Computed values

At the PBEsol level, MnPt2Co3 (C2/m) shows an average DOS within approximately ±0.2 eV of the Fermi level of 1.542 states/eV per atom, a spin polarization around the Fermi energy of -23.77 % and a highest spin moment of any atom of 2.888 μB.
According to mBEEF, BaCu6As2 (P4/mmm) has an average DOS within approximately ±0.2 eV of the Fermi level of 0.297 states/eV per atom.
At the r2SCAN level, Ba3Zn2Sn4 (C2/m) (biaxially strained by +2% in the (001) plane, cell otherwise fixed) shows an average DOS within approximately ±0.2 eV of the Fermi level of 0.241 states/eV per atom, an elastic strain energy of 7.662 meV atom⁻¹ and a mean in-plane stress (negative in compression) of 1.800 GPa.
At the OFR2 level, NiCu2Al3 (P4/mmm) shows an average DOS within approximately ±0.2 eV of the Fermi level of 0.209 states/eV per atom.
At the MS-B86bl level, ScPbSe3 (Cmc21) shows an average DOS within approximately ±0.2 eV of the Fermi level of 0.353 states/eV per atom.
According to r2SCAN, HfV2N (Cmmm) (at the lattice parameters of HfTi2N) has an average DOS within approximately ±0.2 eV of the Fermi level of 0.774 states/eV per atom, an average vF of 2.716 10⁵ m/s, a spin polarization around the Fermi energy of 14.88 % and a highest spin moment of any atom of 0.494 μB.
At the LDA level, CoAl6Ge2 (P-6) shows an average DOS within approximately ±0.2 eV of the Fermi level of 0.312 states/eV per atom.
According to WC, Sc2FeCo3 (R-3m) (biaxially strained by +1.6% in the (0001) plane, cell otherwise fixed) has an average DOS within approximately ±0.2 eV of the Fermi level of 1.108 states/eV per atom, a spin polarization around the Fermi energy of -24.02 % and a highest spin moment of any atom of 2.032 μB.
According to TM, WPd6Ga (P4/mmm) (under biaxial strain of +1% in the (100) plane) has an average DOS within approximately ±0.2 eV of the Fermi level of 0.705 states/eV per atom.
At the BEEF-vdW level, La4SnAsTe2 (P2/m) shows an average DOS within approximately ±0.2 eV of the Fermi level of 0.408 states/eV per atom.
According to HSE06, Hf4Zr2FeAs2 (Amm2) has an average DOS within approximately ±0.2 eV of the Fermi level of 0.504 states/eV per atom.
According to BEEF-vdW, Ni2PtCu4Al3 (P3m1) has an average DOS within approximately ±0.2 eV of the Fermi level of 0.423 states/eV per atom.
According to PBEsol, Sc5Bi (Cmmm) has an average DOS within approximately ±0.2 eV of the Fermi level of 1.557 states/eV per atom, a G_VRH of 29.55 GPa, a Young's modulus E in the Hill approximation of 76.42 GPa, a Poisson's ratio νH in the Hill approximation of 0.293, a longitudinal wave speed cL in a polycrystal of 4.422 km s⁻¹ and a transverse acoustic velocity vT in polycrystalline form of 2.392 km s⁻¹.
At the vdW-DF2 level, Mn3FePd4 (P2/m) (under biaxial strain of +0.5% in the (001) plane) shows an average DOS within approximately ±0.2 eV of the Fermi level of 0.675 states/eV per atom, a spin polarization around the Fermi energy of -54.21 % and a highest spin moment of any atom of 3.741 μB.
According to LDA, Mg7Bi2 (P-31m) (remark: doubtful) has an average DOS within approximately ±0.2 eV of the Fermi level of 0.424 states/eV per atom.
According to WC, Hf3VFe4 (P4/mmm) has an average DOS within approximately ±0.2 eV of the Fermi level of 0.686 states/eV per atom, a spin polarization around the Fermi energy of 52.69 %, a highest spin moment of any atom of 0.766 μB, a magnetocrystalline anisotropy energy (positive for an easy axis) of 0.018 meV atom⁻¹, a MAE per unit volume (positive for easy-axis anisotropy) of 0.199 MJ/m³ and an orbital moment m_orb of the most strongly magnetic element of 0.013 μB.
According to SCAN+rVV10, VPt4Si5 (P3m1) (under biaxial strain of +0.8% in the (0001) plane) has an average DOS within approximately ±0.2 eV of the Fermi level of 0.317 states/eV per atom, an elastic strain energy of 1.970 meV atom⁻¹ and a mean in-plane stress (negative in compression) of 2.729 GPa.
According to HSE06, Sn6Si3C (I-4m2) (at 4 GPa) has an average DOS within approximately ±0.2 eV of the Fermi level of 0.108 states/eV per atom.
According to r²SCAN-L, Mn2CoAl3 (P4/mmm) (under biaxial strain of +1.5% in the (001) plane) has an average DOS within approximately ±0.2 eV of the Fermi level of 0.436 states/eV per atom, a spin polarization around the Fermi energy of -27.45 % and a highest spin moment of any atom of 2.412 μB.
At the r2SCAN level, ordered Sb0.5P0.5As2Al2 (Imm2) (P = 4 GPa) shows an average DOS within approximately ±0.2 eV of the Fermi level of 0.253 states/eV per atom.
According to r2SCAN, Sc4As2SbSe (P2/m) (+3.6% biaxial strain in the (001) plane) has an average DOS within approximately ±0.2 eV of the Fermi level of 0.308 states/eV per atom, an elastic strain energy of 25.52 meV atom⁻¹ and a mean in-plane stress (negative in compression) of 5.093 GPa.
At the rev-vdW-DF2 level, V2CAs2 (R-3m) (under biaxial strain of +1.5% in the (0001) plane) (remark: doubtful: the average over energy may be far from the value at the Fermi level itself, and can even change the other way) shows an average DOS within approximately ±0.2 eV of the Fermi level of 0.692 states/eV per atom.
At the LAK level, Sr2MnReO6 (Fm-3m) (at 8 GPa) (remark: doubtful) shows an average DOS within approximately ±0.2 eV of the Fermi level of 0.357 states/eV per atom, a spin polarization around the Fermi energy of -18.72 % and a highest spin moment of any atom of 3.228 μB.
According to MS-PBEl, CoAg2CuSn2 (Immm) (remark: not the ground state) has an average DOS within approximately ±0.2 eV of the Fermi level of 0.517 states/eV per atom, a spin polarization around the Fermi energy of -33.55 % and a highest spin moment of any atom of 1.389 μB.
According to PBEsol, TiMoCo3Ga3 (P-4m2) has an average DOS within approximately ±0.2 eV of the Fermi level of 0.676 states/eV per atom.
At the optB86b-vdW level, Hf2AlC MAX phase shows an average DOS within approximately ±0.2 eV of the Fermi level of 0.290 states/eV per atom.
According to r2SCAN, Ni2AuAgIn4 (P2/m) has an average DOS within approximately ±0.2 eV of the Fermi level of 0.391 states/eV per atom.
At the r2SCAN level, HfZrIr6B (F-43m) (under biaxial strain of +1.5% in the (001) plane) shows an average DOS within approximately ±0.2 eV of the Fermi level of 0.379 states/eV per atom, an elastic strain energy of 10.37 meV atom⁻¹ and a mean in-plane stress (negative in compression) of 7.312 GPa.
At the HSE06 level, Ti4InN2S (P-6m2) shows an average DOS within approximately ±0.2 eV of the Fermi level of 0.388 states/eV per atom, a G_VRH of 110.1 GPa, a Young's modulus E in the Hill approximation of 268.7 GPa, a second-order elastic constant C11 of 285.5 GPa, a second-order elastic constant C12 of 51.06 GPa and a second-order elastic constant C13 of 118.2 GPa.
At the LDA+U level, Hf3Sn (Pm-3m) shows an average DOS within approximately ±0.2 eV of the Fermi level of 0.988 states/eV per atom and an average vF of 3.246 10⁵ m/s.
At the r2SCAN level, HfTi2Cr2N5 (R3m) (under biaxial strain of -3.6% in the (10-10) plane) shows an average DOS within approximately ±0.2 eV of the Fermi level of 0.270 states/eV per atom, a spin polarization around the Fermi energy of -26.47 %, a highest spin moment of any atom of 2.294 μB, an elastic strain energy of 46.92 meV atom⁻¹ and a mean in-plane stress (negative in compression) of -22.50 GPa.
At the HSE06 level, Sr2HfZrSb4 (P2/m) shows an average DOS within approximately ±0.2 eV of the Fermi level of 0.134 states/eV per atom.